Formula & Space group & System & Theory & Remark & Result \\
\hline
Na$_{4}$CuSc$_{2}$In$_{3}$ZrS$_{12}$ & #11 & - & r2SCAN+rVV10 & - & magnetic moment 0.00 μB per atom \\
Al$_{2}$Si$_{34}$C$_{35}$O & #38 & - & r2SCAN meta-GGA & - & formation energy -0.34 eV per atom \\
Ba$_{2}$SiH$_{4}$ (310) & #44 & - & r2SCAN+rVV10 & - & ionization energy 2.98 eV \\
Li$_{2}$BiTaO$_{6}$ & #146 & - & r2SCAN+rVV10 & - & density 7.62 g/cm³; energy above competing phases 27 meV/atom; cohesive energy 5.27 eV/atom \\
Cs$_{3}$NbTe$_{4}$ & #62 & - & an optimally tuned hybrid (PBE-based) & - & tuned share of exact exchange at short range 28.9 %; spread of the Wannier function that it's tuned on 3.59 Å² \\
Os$_{4}$TlSb$_{12}$ (100) & #204 & slab: large & RPBE & - & adsorption energy of O by RPBE 0.64 eV \\
YBi(BO$_{3}$)$_{2}$ & #31 & - & r2SCAN meta-GGA & - & volume 11.2 Å³ per atom \\
Pd$_{2}$CuAg (001) & #123 & sites: 1 & RPA, on RPBE's structures & - & adsorption energy of O in the RPA 1.08 eV; adsorption energy of OH in the RPA 0.34 eV; adsorption energy of O less that of OH in the RPA 0.74 eV \\
Cd$_{15}$Be$_{4}$InS$_{20}$ & #1 & - & r2SCANh & - & theoretical band gap 0.68 eV \\
Mg$_{7}$Be$_{15}$In$_{2}$Te$_{24}$ & #1 & no spin & HSEsol & - & density 4.83 g/cm³ \\
TiNb$_{8}$Ga$_{8}$Sb$_{7}$ & #99 & - & r2SCAN+rVV10 & the magnetic order is undecided & largest atomic moment 0.52 μB; magnetisation 0.00 T; size of the spin polarisation at Fermi level 0.00 %; lead of parallel spins over the best other order -3 meV per magnetic atom \\
CuMg4O5 & P-1 & (01-3) surface & r2SCAN+U & - & surface energy 1.02 J/m² \\
Co$_{10}$Te$_{3}$ & #194 & - & r2SCAN meta-GGA & - & formation energy 0.13 eV per atom \\
HfAsSe & #129 & - & r2SCAN+rVV10 & - & shear modulus 44 GPa; Young's modulus 118 GPa \\
CaInPTe & P63mc & (10-10) surface & r2SCAN+rVV10 & - & surface energy 0.43 J/m² \\
Ti10ON10 & P4/mmm & (001) surface & r2SCAN meta-GGA & - & work function 5.62 eV \\
KLiO (100) & #64 & - & r2SCAN meta-GGA & - & semilocal ionisation energy 1.76 eV; semilocal electron affinity -1.36 eV \\
Li$_{3}$In$_{3}$Rh$_{4}$F$_{24}$ & #148 & - & GGA-PBEsol & - & magnetic moment 0.00 μB per atom \\
InAs3O6 & P-1 & - & r2SCAN meta-GGA & - & theoretical band gap 3.94 eV \\
Cu2SiO3 & C2/c & - & the study of doping limits (r2SCAN, against HSE06's band edges) & - & p-type doping limit above the valence-band top -0.30 eV; n-type doping limit below the conduction-band bottom 1.20 eV \\
Y$_{5}$Ge$_{3}$ (0001) & #193 & - & r2SCAN meta-GGA & - & adsorption energy of whole H2 in r2SCAN -0.14 eV \\
Hf$_{3}$NbC$_{4}$ (100) & #221 & - & r2SCAN meta-GGA & - & surface energy 1.75 J/m² \\
fluorite-type platinum dialuminide & #225 & - & r2SCAN meta-GGA & - & shear modulus 45 GPa; Young's modulus 123 GPa \\
Tl$_{5}$GeS$_{4}$ & #12 & - & vdW-DF3-opt2 & - & magnetic moment 0.00 μB per atom \\
ZnHfN$_{2}$ (11$\bar{2}$0) & #156 & - & r2SCAN meta-GGA & - & adsorption energy of C by r2SCAN 2.78 eV \\
RbCaDySe$_{3}$ & #11 & - & r2SCAN meta-GGA & - & volume 29.3 Å³ per atom \\
La2MgGeO6 & R-3 & - & HSE06 hybrid DFT & - & theoretical least direct gap 6.24 eV; density 6.69 g/cm³; energy above competing phases 3 meV/atom \\
NaNd$_{2}$FeO$_{6}$ & #14 & - & r2SCAN+U & 4f moments left out & largest atomic moment 2.70 μB; magnetisation 0.00 T; lead of parallel spins over the best other order -1 meV per magnetic atom \\
orthorhombic cesium tin tribromide & #62 & - & r2SCAN+rVV10 & - & bulk modulus 22 GPa \\
Rb$_{3}$Sr$_{2}$NbO$_{6}$ & #12 & - & DD-RSH-CAM with spin-orbit coupling & - & theoretical excess of the least direct gap over the band gap by DD-RSH-CAM 0.05 eV \\
CuAl$_{2}$PN$_{4}$ & #62 & - & r2SCAN meta-GGA & - & density 4.17 g/cm³; energy above competing phases 34 meV/atom; cohesive energy 5.17 eV/atom \\
SrBiO3 & P21/c & - & r2SCAN meta-GGA & - & formation energy -2.00 eV per atom \\